Simulation summary

Calculations on Se4TaZr (space group P-3m1, trigonal) (with the lattice vectors of ZrPtSe4) with DFT (LDA) yield a density of states within about 0.2 eV of the Fermi level of 0.512 states/eV per atom.